According to ωB97X-D3(BJ), the gas-phase reaction HfCpCl3 + Si(OH)(CH3)(OSiH3)2 → Hf(OSi(CH3)(OSiH3)2)CpCl2 + HCl (second reactant: a molecular model of a silanol beside a methyl; surface modeled: a low-k organosilicate) has an activation entropy at 298 K and 1 bar (from separated reactants, singlet path) of -234.7 J/(mol K) and a zero-point contribution to the activation enthalpy (from separated reactants, singlet path) of -5.4 kJ/mol. According to r²SCAN+rVV10, Ni grown pseudomorphically on Os(0001) (1 monolayer) has a work function of 4.55 eV, a shortest distance from the first layer to substrate Os of 2.54 Å, a Bader charge per atom of the first layer of 0.02 e, a magnitude of the top layer's Hirshfeld spin moment per atom of 0.77 μB and a top layer's d-band centre relative to the Fermi level of -1.71 eV. At the LAK on r²SCAN geometries level, an O atom (bonded to 2 Ga and 1 Zn; 3.89 Å from the defect) at interstitial H (charge -1; as a hydroxyl; nearest metals Zn at 2.6 Å, Zn at 2.6 Å, Zn at 2.6 Å, Zn at 2.7 Å and Zn at 2.7 Å) in amorphous oxide of Ga and Zn in the atomic ratio 2:1 (remark: such values missed their lab check; a learned potential made the glass; metals trap two of the electrons, and in HSE06 such forms are almost never as stable as charge +1; includes a lasting rearrangement of the glass) shows a quadrupole coupling C_Q of ¹⁷O of -4.57 MHz. At the r²SCAN+rVV10//rev-vdW-DF2 level, CO* on Si-terminated IrSi(011) (setting with b < a < c) (remark: the same calculation in rev-vdW-DF2 missed its lab check) shows an adsorption energy (negative if bound) of -1.62 eV and a formation energy (against CH4(g), H2O(g) and H2(g)) of 1.45 eV. At the r²SCAN level, layered hexagonal AlN alloyed with Mg and Ti (4.17% and 4.17% of the cation sublattice, respectively), flat layers imposed (0 GPa, Al44Mg2Ti2N48 quasirandom supercell, single configuration) (remark: not checked against measurements) shows a lattice constant a of 3.311 Å and a lattice constant c of 4.152 Å. At the r²SCAN level, an O atom (bonded to 3 In and 1 Ga; 3.32 Å from the defect) at an O vacancy (charge +2; the missing O was bonded to 2 In and 1 Zn; nearest metals In at 2.2 Å, In at 2.4 Å, Zn at 2.6 Å, Zn at 3.7 Å and Zn at 3.7 Å) in InGaZnO4 (amorphous, low density, 5.53 g/cm³) (remark: such values missed their lab check; a learned potential made the glass) shows a quadrupole coupling C_Q of ¹⁷O of -2.88 MHz and a field-gradient asymmetry η of 0.54. At the LDA level, Zr-substituted Pca2₁ HfO2, 50% of cation sites (0 GPa, Hf16Zr16O64 quasirandom supercell, single configuration) (remark: not checked against measurements) shows a mean optical permittivity of 5.33. At the HSE06 on r²SCAN+rVV10 geometries level, layered hexagonal (held flat) GaN with Mg on 33.3% of the cation sites and Ta on 16.7% of the cation sites (stress-free, one quasi-random Ga24Mg16Ta8N48 cell) (remark: not checked against measurements) shows an energy relative to the wurtzite phase of 119.0 meV per formula unit.